First-principles data

wurtzite GaN, germanium at the nitrogen position (Ge_N), net spin 1 μB at charge 0 and 0 μB at charge -1 / DFT-r2SCAN / offset ΔQ of the potential energy curve minima for charge states 0 and -1: 1.57 amu^½ Å / maximum atomic displacement between charge states 0 and -1: 0.08 Å
bixbyite In2O3 in Ia-3, interstitial O, net spin 1 μB at charge +1 and 0 μB at charge 0 / HISS / offset ΔQ of the potential energy curve minima for charge states +1 and 0: 3.03 amu^½ Å / maximum atomic displacement between charge states +1 and 0: 0.31 Å
beta-Ga2O3 in C2/m, vacancy–hydrogen defect pair (Va_O–H_i), on the O site with 3 Ga neighbours at a mean 1.91 Å, net spin 1 μB at charge +2 and 0 μB at charge +1, in a metastable form at charge +1 / DFT-HSE06 (remark: one charge is never the lowest (negative U); the pair isn't bound at some charges) / offset ΔQ of the potential energy curve minima for charge states +2 and +1: 3.71 amu^½ Å / maximum atomic displacement between charge states +2 and +1: 0.32 Å
monoclinic HfO2, cobalt at the hafnium position (Co_Hf), net spin 4 μB at charge +1 and 5 μB at charge 0, in a metastable form at charge +1 / DFT-HSE06 (remark: the same atoms are lower as another defect; may be a broken-symmetry spin state) / offset ΔQ of the potential energy curve minima for charge states +1 and 0: 3.21 amu^½ Å / maximum atomic displacement between charge states +1 and 0: 0.15 Å
alpha-Al2O3 in R-3c, antimony at the aluminum position (Sb_Al), net spin 0 μB at charge +2 and 1 μB at charge +1 / DFT-HSE06 (remark: one charge is never the lowest (negative U)) / offset ΔQ of the potential energy curve minima for charge states +2 and +1: 2.27 amu^½ Å / maximum atomic displacement between charge states +2 and +1: 0.19 Å
diamond cubic Si in Fd-3m, tellurium–vacancy defect pair (Te_Si–Va_Si), net spin 2 μB at charge 0 and 1 μB at charge -1 / HISS (remark: the spin is unsure) / offset ΔQ of the potential energy curve minima for charge states 0 and -1: 2.29 amu^½ Å / maximum atomic displacement between charge states 0 and -1: 0.15 Å
4H-SiC in P63mc, interstitial Si, net spin 0 μB at charge +4 and 1 μB at charge +3, in a metastable form at charge +3 / DFT-HSE06 (remark: one charge is never the lowest (negative U); an unsure charge correction) / offset ΔQ of the potential energy curve minima for charge states +4 and +3: 0.62 amu^½ Å / maximum atomic displacement between charge states +4 and +3: 0.04 Å
interstitial H near the Si(110)/SiO2 interface, 2.2 Å into the Si from interface 1, bonded to 2 Si at charge +1, bonded to 1 Si at charge -1 / DFT-HSE06 (remark: one site in one model; this method missed its lab check; includes rebonding) / total mass-weighted displacement, +1/-1: 4.2 amu^½ Å
InGaZnO4 in P2/m, nitrogen–vacancy defect pair (N_O–Va_O), with its cations ordered, on the O site with 2 Ga + 2 Zn neighbours at a mean 1.99 Å and the O site with 2 Ga + 2 Zn neighbours at a mean 1.99 Å, net spin 1 μB at charge +2 and 0 μB at charge +1, in a metastable form at charge +2 / DFT-r2SCAN (remark: the pair isn't bound at some charges; one charge would lose its carrier to a band) / offset ΔQ of the potential energy curve minima for charge states +2 and +1: 1.99 amu^½ Å / maximum atomic displacement between charge states +2 and +1: 0.13 Å
O vacancy near the amorphous Al2O3/amorphous In3GaZn2O8 interface, 5.2 Å into the amorphous Al2O3 from interface 2, at a site bonded to 3 Al / DFT-HSE06 (remark: one site in one model; one charge is only metastable; the defect moves or rebonds away from this site; a lower structure may be missing; this method missed its lab check; includes rebonding) / total mass-weighted displacement, +2/0: 13.0 amu^½ Å
C in Fd-3m, Cu on C's site, net spin 2 μB at charge -1 and 1 μB at charge -2 / DD-r2SCAN / offset ΔQ of the potential energy curve minima for charge states -1 and -2: 0.75 amu^½ Å / maximum atomic displacement between charge states -1 and -2: 0.07 Å
zinc-blende SiGe, mercury at the silicon position (Hg_Si), an ordered alloy, net spin 3 μB at charge +1 and 2 μB at charge 0 / HISS (remark: the spin is unsure) / offset ΔQ of the potential energy curve minima for charge states +1 and 0: 2.14 amu^½ Å / maximum atomic displacement between charge states +1 and 0: 0.09 Å
H_i near the interfaces of HfO2 with a SiO2 interlayer on Si(110), 2.7 Å into the amorphous SiO2 from interface 4, the lower (110) face of Si against SiO2, bonded to 1 O at charge +1, bonded to 1 H at charge -1 / DFT-HSE06 (remark: one site in one model; the defect moves or rebonds away from this site; its depth differs with its charge; this method missed its lab check; includes rebonding) / total mass-weighted displacement, +1/-1: 5.7 amu^½ Å
wurtzite ZnO in P63mc, vacancy of Zn, net spin 1 μB at charge -1 and 0 μB at charge -2 / HISS / offset ΔQ of the potential energy curve minima for charge states -1 and -2: 2.64 amu^½ Å / maximum atomic displacement between charge states -1 and -2: 0.18 Å
β-Si3N4 in P63/m, Si on N's site, on the N site with 3 Si neighbours at a mean 1.73 Å, net spin 1 μB at charge +2 and 0 μB at charge +1 / DFT-r2SCAN (remark: one charge would lose its carrier to a band) / offset ΔQ of the potential energy curve minima for charge states +2 and +1: 1.06 amu^½ Å / maximum atomic displacement between charge states +2 and +1: 0.09 Å
wurtzite AlN in P6_3mc, carbon at the nitrogen position (C_N), net spin 2 μB at charge +1 and 1 μB at charge 0 / DFT-HSE06 / offset ΔQ of the potential energy curve minima for charge states +1 and 0: 1.33 amu^½ Å / maximum atomic displacement between charge states +1 and 0: 0.15 Å